Calculated properties

We ran B3LYP-D4/C-PCM with 12 explicit outer waters on aqueous-phase [WO2(C6H5O3)(OH)2]− (octahedral, singlet, ligand bound by 1 carbonyl O and 1 phenolic O; ligand, in any protonation state: maltolate) and found that its mean interatomic distance from W to the ligand's phenolic O is 2.196 Å, its average bond distance between W and the ligand's carbonyl O is 2.236 Å, its average tungsten–oxo bond length is 1.753 Å, its mean W–O(hydroxido) bond length is 1.970 Å, its count of donated hydrogen bonds to outer-sphere water is 1 and its hydrogen-bond number NHB (donor: outer waters, acceptor: solute) is 7.